Calculated properties

r2SCAN+rVV10 run on (101) surface of α-cristobalite SiO₂ with 4.9 Q³ silanols per nm², reaction O-AlMeCl* + H2 → O-AlHCl* + CH4 (co-reactant's ligand exchange; following O-H* + AlMe2Cl → O-AlMeCl* + CH4; the grafted Al is bonded to one O and one OH of the surface), 1.63 nm² cell finished: highest occupied level of the slab relative to the vacuum level before the reaction = -7.32 eV, pre-reaction slab LUMO (vs. vacuum) = -1.82 eV, change in outward electric dipole moment per cell on forming the activated complex from the unreacted surface = 0.20 e Å
r2SCAN+rVV10 run on AlN(101̄0) with all outermost Al and N atoms singly capped by F and H respectively, etch step *Al + *NH + HF(g) + HF(g) → *Al-F + *NH-H + HF(g) (HF splitting its H-F bond over Al and NH, with a second HF as the proton's relay), 0.93 nm² cell finished: highest occupied level of the slab relative to the vacuum level before reaction = -8.55 eV, E_LUMO (slab, before reaction, vs. vacuum) = -3.28 eV
r2SCAN+rVV10 run on Si(110), with one F on each top Si atom, etch step (*Si)(*SiF)2SiF + HCl(g) → (*Si)(*SiF)SiClF + *SiHF (HCl breaking the Si-Si chain bond), 1.25 nm² cell (remark: its k-points omit Γ, so the gap may be too wide) finished: highest occupied level of the slab relative to the vacuum level before reaction = -7.01 eV, E_LUMO (slab, before reaction, vs. vacuum) = -5.02 eV
r2SCAN+rVV10 run on amorphous Si3N4 with 4.3 NH2 and 4.3 NH per nm², etch step (*N)2(*NH)Si(OH) + H2O(g) → (*N)(*NH)Si(OH)2 + *NH (H2O breaking the Si-N back bond (to *N)), at the Si that starts bonded to O at 1.64, N at 1.71, N at 1.79 and N at 1.86 Å, whose 1.86 Å bond breaks, 1.16 nm² cell (remark: one patch of a glass that a learned potential made; one site of one small amorphous model; the surface is metastable, as it has a lower form) finished: highest occupied level of the slab relative to the vacuum level before reaction = -4.71 eV, E_LUMO (slab, before reaction, vs. vacuum) = -0.88 eV, change Δp in the outward component of the cell's electric dipole moment from the starting surface to the activated complex = 0.05 e Å, net charge on the reacting N atom at the transition state from Hirshfeld population analysis = -0.34 e
r2SCAN+rVV10 run on otherwise hydrogen-terminated 4H-SiC(112̄0) surface, reaction AlCl3(g) → AlCl2* + Cl* (dissociative adsorption; AlCl2 goes to the C atom and Cl to the Si atom) at two bonded surface atoms (bare Si and bare C), 1.07 nm² cell (remark: its k-points omit Γ, so the gap may be too wide) finished: highest occupied level of the slab relative to the vacuum level before the reaction = -5.06 eV, pre-reaction slab LUMO (vs. vacuum) = -3.04 eV